DFT results

gaseous SrBr, name: strontium monobromide | ωB97M-V//ωB97X-D3(BJ) | Sr 5s weight in the hole orbital created by vertical ionization: 85 % | proportion of the orbital vacated on vertical ionisation lying outside the occupied shells of the free atoms: 10 % | root-mean-square (RMS) radius of the orbital from which the electron is removed in vertical ionization: 2.4 Å